Simulation summary

Calculations on antimony pentoxide (Sb₂O₅) (C2/c) with r2SCAN yield a calculated least direct gap of 1.40 eV.

Calculations on ThNiAl (P6̄2m) with phonons alone in r2SCAN, at 300 K yield a mean free path of electrons at 300 K in r2SCAN of 6.9 nm.